Compound	System	Theory	Remark	Enthalpy of the singlet transition state for step 2 of 2 relative to the separated reactants at 298 K [kJ mol⁻¹]
the gas-phase reaction Hf(CH3O)(MeCp)2(CH3) + cyclo[NHSiH2NHSiH2] → Hf(NHSiH2NHSiH2OCH3)(MeCp)2(CH3)	second reactant: a molecular model of a silazane ring of two Si; surface modeled: silicon nitride	r2SCAN-D4//ωB97X-D3(BJ)	not checked against measurements; a structure keeps a stray imaginary mode	-58.8